formula & space group & case & theory & remark & result & experiment \\
\hline
Ba3NiO4 & R-3c & Sn substituting for Ni, 1 in 4 & revPBE0 & - & calculated largest E$_g$ near the Fermi energy 3.958 eV; calculated energy gap between occupied and unoccupied states 3.958 eV; cell spin magnetic moment 6 Bohr magnetons; largest atomic spin magnetic moment 1.556 Bohr magnetons & - \\
orthorhombic Cd$_2$MgS$_2$Se & Imm2, #44 & - & r²SCAN+D3(BJ)-ATM & - & calculated largest E$_g$ near the Fermi energy 1.911 eV; calculated energy gap between occupied and unoccupied states 1.911 eV & - \\
monoclinic Zn$_3$SbI$_3$ & Pm, #6 & - & RS-DDH & - & calculated largest E$_g$ near the Fermi energy 2.090 eV; calculated energy gap between occupied and unoccupied states 2.090 eV & - \\
tetragonal tungsten(VI) oxide & P-42$_1$m, #113 & point defect In$_\text{W}$, 1 of 8 replaced & HSE06 hybrid DFT & - & calculated largest E$_g$ near the Fermi energy 0.835 eV; cell spin magnetic moment 3 Bohr magnetons; largest atomic spin magnetic moment 0.846 Bohr magnetons & undoped WO3 (P21/c): band gap = 2.7 eV (indirect) \\
thortveitite-type scandium pyrogermanate & C2/m, #12 & - & MS0 & - & calculated largest E$_g$ near the Fermi energy 5.072 eV; calculated energy gap between occupied and unoccupied states 5.072 eV & - \\
In5GaP5As & P3m1 & - & r²SCAN+rVV10 & - & calculated largest E$_g$ near the Fermi energy 0.549 eV; calculated energy gap between occupied and unoccupied states 0.549 eV & - \\
trigonal Ga$_8$Se$_3$S$_5$ & P3m1, #156 & neutral point defect Se$_\text{S}$ (site 3 of 5), 48-atom supercell & DD-r²SCANH & - & calculated largest E$_g$ near the Fermi energy 2.627 eV; calculated energy gap between occupied and unoccupied states 2.627 eV & - \\
trigonal AlIn$_3$Cu$_4$O$_8$ & P-3m1, #164 & - & HSE06 hybrid DFT & - & calculated largest E$_g$ near the Fermi energy 1.843 eV; calculated energy gap between occupied and unoccupied states 1.843 eV & - \\
monoclinic Zn$_4$CdSe$_4$Te & Cm, #8 & - & HSE06 hybrid DFT & - & calculated largest E$_g$ near the Fermi energy 0.670 eV; calculated energy gap between occupied and unoccupied states 0.670 eV & - \\
monoclinic Pb$_7$S$_2$Se$_2$Te$_3$ & C2/m, #12 & - & HISS & - & calculated largest E$_g$ near the Fermi energy 1.042 eV; calculated energy gap between occupied and unoccupied states 1.042 eV & - \\
monoclinic AlSc$_4$YN$_6$ & C2/m, #12 & neutral point defect V$_\text{Sc}$ (site 2 of 2), 36-atom supercell & HSE06 hybrid DFT & doubtful: the moment doesn't fit the electron count, so bands are partly filled on this k-mesh & calculated largest E$_g$ near the Fermi energy 1.379 eV; calculated energy gap between occupied and unoccupied states 0.000 eV; cell spin magnetic moment 1.75 Bohr magnetons; largest atomic spin magnetic moment 0.522 Bohr magnetons & - \\
triclinic Se$_2$S & P1, #1 & neutral point defect V$_\text{Se}$ (site 2 of 4), 36-atom supercell & HSE06+D3(BJ) & - & calculated largest E$_g$ near the Fermi energy 2.067 eV; calculated energy gap between occupied and unoccupied states 2.067 eV & - \\